* dried amorphous SiO2, with strained, exposed Si and 1.4 free OH per nm², C atom (bonded to H, 2 C and Hf; one of 8 alike) of intact adsorbed Hf(MeCp)2Me(OMe), coverage 0.69 per nm²: PBEsol ΔSCF on r2SCAN+rVV10 geometries (remark: not checked against measurements; one small patch, and a learned potential made the glass; the surface is metastable, as it has a lower form) core-level C 1s binding-energy shift (relative to C bonded to H, 2 C and Hf in gaseous Hf(MeCp)2Me(OMe), 1.41, 1.42 and 2.53 Å from its heavy neighbours) -0.10 eV
* bare Ru(0001), C atom (bonded to H, N and C, and to Ru of the surface; one of 2 alike) of intact adsorbed pyridine, coverage 0.99 per nm²: PBEsol ΔSCF on r2SCAN+rVV10 geometries (remark: not checked against measurements) core-level C 1s binding-energy shift (relative to C bonded to H, N and C in gaseous pyridine, after adding the adsorbate-free surface's work function) -1.05 eV